Q: What does r²SCAN give for intermetallic Zr5TiNbBi (space group Amm2)?
A: The heat of formation is -0.06 eV per atom.

Q: What does r²SCAN give for the cesium actinium sulfide CsAcS2 (space group R-3m)?
A: The heat of formation is -2.20 eV per atom.

Q: What does PBEsol give for Hf2CSe (space group R3m)?
A: The heat of formation is -1.24 eV per atom.

Task: estimate the PBEsol result for intermetallic Co2Ag (space group P-3m1).
Answer: heat of formation 0.24 eV per atom

Task: estimate the OFR2 result for Li2MnTeO6 (space group C2) (remark: doubtful: it includes the strain energy of another functional's geometry).
Answer: heat of formation -1.67 eV per atom

Q: What does r2SCAN-L give for BC2V6 (space group R-3)?
A: The heat of formation is -0.44 eV per atom.

Q: What does optB88-vdW give for Na2LaYTeS3 (space group Pm) (remark: doubtful: it includes the strain energy of another functional's geometry)?
A: The heat of formation is -1.93 eV per atom.

Task: estimate the vdW-DF2 result for intermetallic Ag2Al (space group C2/c) (remark: doubtful: it includes the strain energy of another functional's geometry).
Answer: heat of formation 0.08 eV per atom

Task: estimate the r2SCAN+D3(BJ)+SOC result for LiAuHg4In2S8 (space group Pm) (remark: doubtful: it includes the strain energy of another functional's geometry).
Answer: heat of formation -0.56 eV per atom

Q: What does PBEsol give for Ga3BP4 (space group Amm2)?
A: The heat of formation is -0.17 eV per atom.

Task: estimate the MACE-MPA-0 (machine-learned potential) result for the rubidium sodium lead arsenide RbNaPb2As2 (space group P3m1).
Answer: heat of formation -0.28 eV per atom

Task: estimate the PET-MAD-S 1.6 (machine-learned potential) result for intermetallic SrAu2Al2 (space group P4/nmm).
Answer: heat of formation -0.69 eV per atom

Q: What does r²SCAN give for Ag5AuIn4Sb4 (space group P-1)?
A: The heat of formation is -0.01 eV per atom.

Q: What does r2SCAN+rVV10 give for the manganese nickel silicide MnNi4Si6 (space group I-42m) (remark: doubtful: it includes the strain energy of another functional's geometry)?
A: The heat of formation is -0.24 eV per atom.

Q: What does r²SCAN give for the potassium tin hydride KSnH (space group Ama2)?
A: The heat of formation is -0.25 eV per atom.

Q: What does r²SCAN give for intermetallic Y3AuZn2 (space group P4/mmm)?
A: The heat of formation is -0.59 eV per atom.

Task: estimate the PET-OMat-S (machine-learned potential) result for NpFe2Ge2 (space group I4/mmm).
Answer: heat of formation -0.17 eV per atom

Task: estimate the TM result for HfSn2S2Te3Se (space group P1) (remark: doubtful: it includes the strain energy of another functional's geometry).
Answer: heat of formation -0.54 eV per atom

Q: What does r2SCAN-L give for the tin zinc selenide SnZnSe2 (space group P6_3mc) (remark: doubtful: it includes the strain energy of another functional's geometry)?
A: The heat of formation is -0.49 eV per atom.

Q: What does LDA give for Cd6S5Se (space group Cm) (remark: doubtful: it includes the strain energy of another functional's geometry)?
A: The heat of formation is -0.67 eV per atom.

Task: estimate the PET-OMat-S (machine-learned potential) result for intermetallic TaCu5 (space group P4/mmm).
Answer: heat of formation 0.06 eV per atom

Task: estimate the PET-OMat-S (machine-learned potential) result for Pd2Cd3In3 (space group Amm2).
Answer: heat of formation -0.27 eV per atom

Q: What does r²SCAN give for MgGa2Se2Te2 (space group C2)?
A: The heat of formation is -0.75 eV per atom.

Q: What does SG4 give for the potassium sodium gold phosphide KNa2Au3P2 (space group R-3m)?
A: The heat of formation is -0.37 eV per atom.